| crystal | space group | case | method | remark | result |
|---|---|---|---|---|---|
| Ag8As | I4/mmm | Li substituting for Ag (next to 11 Ag and 1 As), 1 in 24 | HISS | - | DOS within ~0.4 eV of EF 0.237 states/eV per atom |
| FeAl3Si2 | Pbcn | Ge substituting for Si, 1 in 8 | HISS | - | DOS within ~0.4 eV of EF 0.192 states/eV per atom |
| Fe₃Ni₅ | Cmmm | ruthenium incorporated on the iron sublattice (next to 4 Fe and 8 Ni), site fraction 1/12 | DFT (r2SCAN) | - | DOS within ~0.4 eV of EF 0.640 states/eV per atom; spin polarization around the Fermi energy -49.85 %; total magnetic moment per cell 48.06 μB; largest local spin magnetic moment μ_spin 3.135 μB |
| Ag₅In₂Sn | Pmmm | zinc incorporated on the indium sublattice, doped with 25% zinc | DFT-PBEsol | - | DOS within ~0.4 eV of EF 0.310 states/eV per atom |
| Ge₃NbSiTi | C2 | - | r2SCAN+D3(BJ)-ATM | - | DOS within ~0.4 eV of EF 0.315 states/eV per atom |
| PPt₈Y₂ | Cm | neutral interstitial nitrogen, 33-atom host supercell | hybrid DFT (HSE06) | - | DOS within ~0.4 eV of EF 0.340 states/eV per atom |
| SiC (silicon carbide) | Cm | - | DFT (LDA) | - | DOS within ~0.4 eV of EF 0.075 states/eV per atom |
| Ba₂CuO₈Pd₅ | P-4m2 | - | DFT-PBEsol | - | DOS within ~0.4 eV of EF 0.410 states/eV per atom; enthalpy of mixing ΔH_mix from the Pm-3n end members BaCu₃O₄ and BaPd₃O₄ -9.467 meV atom⁻¹ |
| tetragonal CuO₂Sr | - | indium incorporated on the copper sublattice, site fraction 1/8 | DFT (LDA) | doubtful: the cells may be in different spin or electronic states, so their differences needn't come from the stated change | DOS within ~0.4 eV of EF 0.171 states/eV per atom |
| FeNbRh₆ | P4/mmm | neutral antisite iron on the niobium sublattice, 32-atom host supercell | DFT-PBEsol | - | DOS within ~0.4 eV of EF 0.951 states/eV per atom; spin polarization around the Fermi energy 13.01 %; total magnetic moment per cell 17.71 μB; largest local spin magnetic moment μ_spin 3.039 μB |
| RhY₆Zn | C2/m | - | hybrid DFT (HSE06) | - | DOS within ~0.4 eV of EF 0.941 states/eV per atom |
| Hf₂InN | P6₃/mmc | - | mTASK | - | DOS within ~0.4 eV of EF 0.303 states/eV per atom |